{"formula": "SmCrSe3 (samarium chromium selenide)", "sg": "No. 62", "xc": "HSE06 hybrid DFT", "remark": "4f levels left out", "calculated bandgap energy [eV]": 0.68}
{"formula": "CdSb-type ZnAs", "xc": "r2SCANh", "magnetization M [μB per atom]": 0.00}
{"formula": "Na13Sn3Se2", "sg": "I4/mmm", "xc": "r2SCAN, from the Fermi surface", "average Drude plasma frequency [eV]": 3.56}
{"formula": "SiICl", "sg": "No. 11", "xc": "the Bethe-Salpeter equation (on r2SCAN's bands)", "BSE binding energy of the lowest singlet exciton [eV]": 0.694, "energy of the first bright exciton relative to the lowest singlet exciton [meV]": 0.000, "first bright exciton's total oscillator strength [per nm³]": 0.49, "f_osc (first bright exciton, optimal polarization) [per nm³]": 1.5, "exciton singlet–triplet splitting [meV]": 101.8}
{"formula": "MnRuAs (manganese ruthenium arsenide)", "sg": "No. 189", "xc": "r2SCAN meta-GGA", "heat of formation [eV per atom]": -0.39}
{"formula": "Pd8Ca2B2H", "sg": "No. 65", "xc": "r2SCAN+rVV10", "magnetization M [μB per atom]": 0.00}
{"formula": "RuLaGeH", "sg": "No. 129", "xc": "DFT (PBEsol)", "intrinsic resistivity at 300 K [uOhm cm]": 50.0}
{"formula": "LiCu2Zn2Ga", "sg": "P-3m1", "xc": "PBEsol, quasi-harmonic to first order", "average linear thermal expansion coefficient at room temperature (PBEsol) [10⁻⁶/K]": 21.9, "PBEsol Grüneisen parameter γ at room temperature": 2.15, "isochoric thermal pressure coefficient at room temperature calculated with the PBEsol functional [MPa/K]": 6.50}
{"formula": "BeThSiC2", "sg": "No. 156", "case": "wavelength: 633, thickness: 10", "xc": "r2SCAN, for the best-conducting or the mean polarisation", "lowest plasmon energy (best-conducting or mean polarization) [eV]": 18.07}
{"formula": "ZnCl2O8", "sg": "No. 14", "xc": "r2SCAN+rVV10", "frequency of the lowest Γ-point optical mode [cm^-1]": 57, "max. Gamma-point phonon frequency (incl. LO/TO splitting) [cm^-1]": 1280}
{"formula": "LiZnI5 (lithium zinc iodide)", "sg": "No. 1", "xc": "r2SCAN meta-GGA", "r2SCAN high-frequency relative permittivity": 4.33}
{"formula": "OsZn2H6 (osmium zinc hydride)", "sg": "No. 225", "xc": "the Bethe-Salpeter equation (on r2SCAN's bands)", "BSE binding energy of the lowest singlet exciton [eV]": 0.113, "energy of the first bright exciton relative to the lowest singlet exciton [meV]": 1}